| crystal | symmetry | case | method | remark | result |
|---|---|---|---|---|---|
| bixbyite In2O3 | - | Ga-C pair (Ga_In–C_O), ground-state structure at each charge state q | HSE06 | not checked against measurements | transition level above valence band (+3/+2) 2.25 eV; pressure coefficient of the transition level's height above the valence band (+3/+2) -23 meV/GPa; pressure coefficient of the transition level's depth below the conduction band (+3/+2) 60 meV/GPa |
| AlAs8Ga7 | F-43m | Ir atom occupying a Ga lattice site, ordered-alloy cell, site 4a, As coordination number 4, mean interatomic distance to these As atoms 2.46 Å | DD-RSH-CAM | spin-orbit coupling matters here, and is left out; less sure for a partly filled d or f shell | transition level above valence band (+1/0) 0.70 eV; transition level below conduction band (+1/0) 1.01 eV; transition level above valence band (0/-1) 0.99 eV; transition level below conduction band (0/-1) 0.72 eV |
| 3C-CSi | - | vacancy-Al pair (V_C–Al_Si), ground-state structure at each charge state q | DD-r2SCAN | not checked against measurements | transition level above valence band (+1/0) 2.18 eV; pressure coefficient of the transition level's height above the valence band (+1/0) -1 meV/GPa; pressure coefficient of the transition level's depth below the conduction band (+1/0) -1 meV/GPa |
| extra Sb atom in amorphous sp²-bonded BN | - | cell average, taking the minimum-energy configuration from each cell | r2SCAN | not checked against measurements; the glass is a bond-switching model; inside a band | transition level above valence band (+3/+2) -0.45 eV |
| α-quartz SiO2 | P3221 | Al on Si's site next to Zr on Si's site, net spin 2 μB at charge +1 and 1 μB at charge 0, in a metastable form at charge +1 | HSE06 | the same atoms are lower as another defect | transition level above valence band (+1/0) 0.11 eV; transition level below conduction band (+1/0) 7.71 eV |
| CuAu-I ordered As2GaIn | P-4m2 | Pt atom occupying a Ga lattice site, ordered alloy, lowest-energy configuration for each charge state | HSE06 | the spin is unsure; not checked against measurements | transition level above valence band (+1/0) 0.12 eV; pressure coefficient of the transition level's height above the valence band (+1/0) -7 meV/GPa; pressure coefficient of the transition level's depth below the conduction band (+1/0) 111 meV/GPa |
| alpha-quartz GeO2 | - | Mg atom occupying a Ge lattice site, total magnetic moment 1 μB for q = +1 and 0 μB for q = 0 | DD-r2SCAN | it has rearranged away from the named sites; the same atoms are lower as another defect | transition level above valence band (+1/0) 2.94 eV; transition level below conduction band (+1/0) 4.89 eV |
| diamond cubic Si | Fd-3m | Al–vacancy pair (V_Si–Al_Si), ground-state structure at each charge state q | HSE06 | - | transition level above valence band (+1/0) 0.23 eV |
| interstitial Mn inside the layer in free-standing monolayer 2H-MoTe2 | - | - | r2SCAN+rVV10 with spin–orbit coupling | such values missed their lab check | transition level above valence band (-1/-2) 1.74 eV; transition level below conduction band (-1/-2) -0.71 eV; transition level relative to the vacuum level (-1/-2) -3.20 eV |
| rhombohedral BaTiO3 | R3m | Ca on Ba's site | HSE06 | the carriers may be the host's own; a charge may not be stable; the host's gap is unsure | transition level above valence band (+2/0) 0.82 eV; transition level below conduction band (+2/0) 3.34 eV |
| baddeleyite-type HfO2 | - | H-In pair (H_i–In_Hf), μ_tot(q = -1) = 1 μB, μ_tot(q = -2) = 0 μB, q = -1 in a metastable atomic configuration | r2SCAN | one charge is never the lowest (negative U); the pair isn't bound at some charges; this method missed its lab check | transition level above valence band (-1/-2) 2.19 eV; transition level below conduction band (-1/-2) 2.40 eV |
| S3SeZn4 | P-43m | Sn atom occupying a Se lattice site, chemically ordered alloy | HSE06 | the host's gap may be too narrow | transition level above valence band (-1/-2) 2.73 eV; transition level below conduction band (-1/-2) 0.30 eV |
| zinc-blende GeSi | - | vacancy-B pair (V_Si–B_Si), ordered alloy, total magnetic moment 2 μB for q = -1 and 1 μB for q = -2 | HSE06 | the spin is unsure; the pair isn't bound at some charges | transition level above valence band (-1/-2) 0.82 eV; transition level below conduction band (-1/-2) 0.27 eV |
| rutile (O2Ti) | - | O vacancy, total magnetic moment 0 μB for q = +2 and 1 μB for q = +1 | DD-r2SCAN | depends on the cell's size | transition level above valence band (+2/+1) 3.10 eV; transition level below conduction band (+2/+1) 0.37 eV |
| MgO2Zn | Pmc21 | Pd atom occupying a Mg lattice site, chemically ordered alloy | HSE06 | less sure for a partly filled d or f shell; the host's gap may be too narrow | transition level above valence band (+2/+1) 0.38 eV; transition level below conduction band (+2/+1) 3.48 eV; transition level above valence band (+1/0) 1.61 eV; transition level below conduction band (+1/0) 2.26 eV; transition level above valence band (0/-1) 3.13 eV; transition level below conduction band (0/-1) 0.74 eV |
| C | Fd-3m | vacancy of C next to a vacancy of C, net spin 1 μB at charge -1 and 0 μB at charge -2 | HSE06 | the spin is unsure; may be a broken-symmetry spin state | transition level above valence band (-1/-2) 3.08 eV; transition level below conduction band (-1/-2) 2.22 eV |
| C-type O3Sc2 | - | Sc vacancy, scandium site having 6 oxygen neighbours, mean distance 2.12 Å, excess of spin-up over spin-down worth 0 μB at charge +1 and 1 μB at charge 0 | r2SCAN | the spin is unsure; may be a broken-symmetry spin state; this method missed its lab check | transition level above valence band (+1/0) 0.25 eV; transition level below conduction band (+1/0) 4.19 eV |
| cubic Y2O3 | Ia-3 | N on O's site, net spin 1 μB at charge +2 and 0 μB at charge +1 | HSE06 | one charge is never the lowest (negative U); the spin is unsure | transition level above valence band (+2/+1) 2.06 eV; transition level below conduction band (+2/+1) 3.60 eV |
| Dy2O3 | Ia-3 | Pd on Dy's site, on the 8a site with 6 O neighbours at a mean 2.28 Å | DD-RSH-CAM | less sure for a partly filled d or f shell; a charge may not be stable; the host's gap may be too wide | transition level above valence band (+1/0) 2.95 eV; transition level below conduction band (+1/0) 3.78 eV; transition level above valence band (0/-1) 3.08 eV; transition level below conduction band (0/-1) 3.65 eV |
| zinc-blende SZn | F-43m | Co atom occupying a Zn lattice site | r2SCAN with HSE06 band edges | less sure for a partly filled d or f shell; the host's gap may be too narrow; this method missed its lab check | transition level above valence band (0/-1) 2.74 eV; transition level below conduction band (0/-1) 0.63 eV |
| galena (PbS) | Fm-3m | interstitial Ni | r2SCAN+rVV10 with HSE06 band edges | a lower state may be missing; spin-orbit coupling matters here, and is left out; less sure for a partly filled d or f shell; a charge may not be stable; this method missed its lab check | transition level above valence band (+2/+1) 0.01 eV; transition level below conduction band (+2/+1) 0.79 eV |
| corundum (Al2O3) | - | Hf-Ca pair (Hf_Al–Ca_Al), ground-state structure at each charge state q | r2SCAN | not checked against measurements | transition level above valence band (+1/0) 0.11 eV; pressure coefficient of the transition level's height above the valence band (+1/0) -4 meV/GPa; pressure coefficient of the transition level's depth below the conduction band (+1/0) 54 meV/GPa |
| cubic La2O3 | - | F atom occupying an O lattice site | DD-RSH-CAM | r2SCAN misplaces the host's 4f levels; a less sure level; may be too shallow; the host's gap may be too wide; this method missed its lab check | transition level above valence band (+1/0) 5.33 eV; transition level below conduction band (+1/0) 0.89 eV |
| zinc-blende SeZn | F-43m | Ag at an interstitial site | DD-RSH-CAM + a hydrogenic model with r2SCAN's band mass | a lower state may be missing; less sure for a partly filled d or f shell; this method missed its lab check | transition level above valence band (+1/0) 3.06 eV; transition level below conduction band (+1/0) 0.02 eV |